Simulation summary

When the initial uptake of AlCl3 after the inhibitor aniline (100 Pa; a layer with a one-molecule gap in each cell wherever it stays) on bare W(110) versus amorphous Si3N4 with surface densities of 4.3 nm⁻² NH2 and 4.3 nm⁻² NH (P_prec = 10 Pa) is calculated with transition-state theory on r2SCAN+rVV10 (no better than guessing on published processes) (remark: this method missed its lab check on sticking probabilities; first steps on ideal surfaces, not a film's selectivity; one patch of a glass that a learned potential made; the slab has a lower form; this approach missed its lab check on selectivity; uptake on Si3N4 may be too high; uptake on W(110) may be too high), the log10 of the ratio of the uptake rate on W(110) to that on Si3N4 at 150 °C is 0.0, the log10 of the ratio of the uptake rate on W(110) to that on Si3N4 at 250 °C is 0.0 and the log10 of the ratio of the uptake rate on W(110) to that on Si3N4 at 350 °C is 0.0.